Calculated properties

Q: What does transition-state theory on ωB97M-V//r2SCAN+rVV10 give for the reaction Si(nBu)(OH)3 → C4H11O3Si* + H* (by O-H scission, opening one of the surface's Si-O bonds; Si(nBu)(OH)3 = butyltrihydroxysilane) on methylated amorphous SiO2 (a model of SiOCH), with 2.8 Si-CH3 and 1.4 OH per nm² (1.45 nm² cell, gas at 10 Pa) (remark: r2SCAN+rVV10 missed its lab check on sticking probabilities; one patch of a glass that a learned potential made; the slab may have a lower form)?
A: The Arrhenius activation energy for reaction from the adsorbed state (250 °C) is 0.87 eV, the common logarithm of the forward reaction rate coefficient (per second, from the adsorbed state) at 250 °C is 4.1, the base-10 logarithm of the reverse rate coefficient in s⁻¹ at 250 °C is 0.2 and the log10 of the forward rate per site in s⁻¹ at 250 °C, ignoring the reverse reaction is -1.2.